Simulation summary

When MgCu2Se2 (space group No. 115) is calculated with GGA-PBEsol, the bulk modulus is 69 GPa.
When Hf2CrGa3 (space group No. 57) is calculated with GGA-PBE, the maximum local spin moment is 2.090 μB.
We ran GGA-PBEsol on CdZnSeTe (space group No. 156) ((0001) plane strained biaxially by +1%) and found that its strain energy is 1.212 meV atom⁻¹ and its mean in-plane normal stress in the tension-positive convention is 0.799 GPa.
We ran GGA-PBEsol on ScInAlN3 (space group No. 8) ((001) plane strained biaxially by -3.6%) and found that its calculated Eg^dir is 1.752 eV.